Computed values

DFT-LDA predicts that a (001) surface slab of NiSi (about 11 Å thick) has a work function Φ of 4.70 eV.
GGA-PBE gives neutral antimony on the aluminum site in orthorhombic AlSb (Cmc2_1, #36) (under +1.2% of biaxial strain in the (11-20) plane, 32-atom cell, Al-rich) an E_f of 1.74 eV.